DFT results

Calculations on V<sub>O</sub> in baddeleyite-type hafnium oxide (S = 1/2 center of charge -1 and roughly C1 symmetry, on the O site coordinated by 4 Hf at 2.20 Å on average) with r2SCAN on HSE06 geometries yield a spin population summed over all Hf atoms of 0.70 electrons and a spin population summed over all O atoms of 0.30 electrons.